tetragonal MgPt6Si (P4/mmm); HSE06; lowest zone-centre optic mode frequency (negative when imaginary): -45.75 cm^-1